Task: estimate the rev-vdW-DF2//r2SCAN+rVV10 result for the reaction CH(CH3)2* → H* + C3H6(g) (β-hydride elimination; the group's β H atom goes to a surface Ge atom that is two bonds from its site) at the two atoms of one dimer (Ge-CH(CH3)2 and Ge-H) on otherwise adsorbate-free Ge(001)-(2×1) (slab model with a 2.56 nm² lateral cell) (remark: not checked against measurements).
Answer: net reaction energy to the desorbed, separated products 1.70 eV, energy change of reaction up to the adsorbed products 1.02 eV and desorption energy of the gaseous product 0.68 eV

Q: What does RPBE//rev-vdW-DF2 give for the reaction SiH3Cl* → SiH2Cl* + H* on Si-terminated PtSi(011) (axes b < a < c) precovered with 17.7 Pt per nm² (1.58 nm² cell) (remark: not checked against measurements; an adsorbed state may be short-lived; it may split as it lands)?
A: The energy of reaction with all species adsorbed separately is -1.33 eV.